r²SCAN predicts that the (1 0 0) surface plane of Mg3Hf2TaN6 [#12] (film thickness 13.3 Å) has an E_surf of 1.34 J/m2.